At the rev-vdW-DF2//r2SCAN+rVV10 level, the reaction O-SiMe3* + NH3 → O-H* + SiMe3(NH2) (inhibitor's displacement; following O-H* + SiMe3(NMe2) → O-SiMe3* + HNMe2; the grafted Si is bonded to one O of the surface) on α-cristobalite SiO2(101) with 4.9 single Si-OH groups per nm² (1.63 nm² slab cell) (remark: not checked against measurements; a higher saddle may lie on the way) shows a ΔE‡ (from the adsorbed state) of 1.67 eV, a relative energy of the transition state (zero = separated reactants) of 0.99 eV, a backward barrier from the adsorbed products of 0.80 eV and an overall activation energy, largest rise from any state to a later one, with desorption included of 1.69 eV.
According to RPBE//r2SCAN+rVV10, the reaction Si3H8(g) + H* → SiH3* + Si2H6(g) (exchange with a surface group; the molecule's Si atom gives one of its own H atoms to the leaving group, and takes the surface's) at a surface Si atom on Si(001)-(2×1)-H surface with the in-plane lattice strained +3.0% from its unstrained value (2.51 nm² slab cell) (remark: not checked against measurements) has a ΔE‡ (from the adsorbed state) of 1.60 eV, a relative energy of the transition state (zero = separated reactants) of 2.01 eV, a backward barrier from the adsorbed products of 1.83 eV and an overall activation energy, largest rise from any state to a later one, with desorption included of 2.01 eV.